DFT results

Formula	Space group	Case	Theory	Remark	Result
a free-standing (100) film of 12 cation layers cut from antipolar orthorhombic (Pbca) ZrO2	-	indexed on a 10.1 × 5.3 × 5.1 Å cell, bare	PBEsol on r²SCAN+rVV10 geometries	not checked against measurements	surface energy (mean of both faces) 1.72 J/m2; energy relative to the bulk monoclinic (P21/c) phase 280.9 meV per cation; energy of the crystal that it was cut from relative to the bulk monoclinic (P21/c) phase 41.0 meV per cation; magnitude of the difference between its faces' vacuum levels 0.01 eV
Al₂Ti	Cmmm	Ti_Al-V_Al pair, in the setting with a < b	DFT (PBEsol)	the same calculation in r2SCAN missed its lab check on diffusion in compounds	migration barrier (along a) 1.25 eV; activation energy of diffusion, formation plus migration (along a, stoichiometric crystal at 300 °C) 3.98 eV; migration barrier counted from the lowest metastable state on its path (along a) 1.11 eV; migration barrier (along b) 1.78 eV; activation energy of diffusion, formation plus migration (along b, stoichiometric crystal at 300 °C) 4.51 eV; migration barrier counted from the lowest metastable state on its path (along b) 1.44 eV